RPBE//rev-vdW-DF2 gives AlCl₂(ads) → AlCl(ads) + Cl(ads) on the Mo(111) surface an Ea from the adsorbed reactant of 0.12 eV.

r²SCAN+rVV10 gives La_Hf–V_O complex at the 180° (100) domain wall in orthorhombic Pca2_1 Hf₀.₅Zr₀.₅O₂ (charge state +1, 3-fold O site, defect positions (0, 0, 0) and (0.25, -0.25, -0.25) in the cell of the nonpolar parent phase, alternating cation layers along c, tetragonal pattern and polar-layer registry preserved, 1 defect/51 Å² of wall) (remark: not checked against measurements; the wall slides freely from some places; the fixed cell favours places midway through a step; the wall is held partway through a step, so it depends on the defects' spacing; uncorrected for its images' field, which can attract the wall) a defect binding energy at the domain wall, where positive values favour binding of 0.359 eV.

CCSD(T)-corrected RPA+rSE//r²SCAN+rVV10 predicts that HfCl₄ on the fully Si–CH₃ terminated Si(111) surface (coverage 0.87 × 10¹⁴ cm⁻², molecular state) (remark: not checked against measurements) has an adsorption energy, negative when adsorption is favourable of -0.36 eV.

PBEsol on HSE06 geometries predicts that the Fe_{Ti} defect in rutile titanium dioxide (charge +2, spin 2, about Cs symmetry, nucleus: O with 3 Ti at 1.91 to 2.01 Å, 4.09 Å from the atom with the most spin, mean of 2 alike) (remark: the sign means little, as η is near 1) has a nuclear quadrupole coupling constant of ¹⁷O of 0.80 MHz.